Computed values

W4Se5S3 (Cm) (-3.6% biaxial strain in the (100) plane) was studied in GFN1-xTB (tight binding), where its E_strained − E_unstrained equals 34.31 meV/atom and its mean biaxial stress (tension positive) equals -9.021 GPa.
Mg2O6SiSn (Cm) was studied in AM05, where its elastic Debye temperature θ_D equals 463.3 K.
AsBiClCu (R3m) (at 1 GPa) was studied in GGA-PBE, where its mean atomic volume equals 27.6 Å^3/atom.
AlBN2 (P-4m2) (+1.2% shear strain between [100] and [001]) was studied in GW (G0W0@PBE), where its calculated bandgap equals 4.52 eV.